formula  system  method  remark  log10 of the uptake rate on Mo(110) over that on SiO2 (150 °C)  log10 of the uptake rate on Mo(110) over that on SiO2 (250 °C)
clean molybdenum (110) versus OH-terminated amorphous SiO$_{2}$ (4.1 OH/nm²)  initial uptake of tetrakis(dimethylamido)molybdenum after the inhibitor (dimethylamino)trimethylsilane (100 Pa; a layer with a one-molecule gap in each cell wherever it stays), precursor at 10 Pa  transition-state theory on optB88-vdW//r²SCAN+rVV10 (no better than guessing on published processes)  r2SCAN+rVV10 missed its lab check on sticking probabilities; first steps on ideal surfaces, not a film's selectivity; one patch of a glass that a learned potential made; the slab has a lower form; this approach missed its lab check on selectivity; uptake on Mo(110) may be too high; uptake on SiO2 is rough  10.3  10.0